Calculated properties

Compound  Case  Method  Remark  Harmonic frequency [cm⁻¹]
clean Si(001)-2×1  band of the scissor of BH2 bonded to two Ge (one mode per cell) at the reacting site after the step BH3(g) → BH2* + H* (at the two atoms of one dimer (bare Ge and bare Ge)), 2.4 nm² cell  rev-vdW-DF2  the product may have lower forms  1049
α-cristobalite SiO₂(101) surface with 4.9 single silanol groups per nm²  band of the bend of OH bonded to Mo and Si (one mode per cell) at the reacting site after the step Mo(CO)6 → Mo(CO)5* + CO, 1.6 nm² cell  PBEsol  such values missed their lab check in r2SCAN+rVV10; the product may have lower forms  1139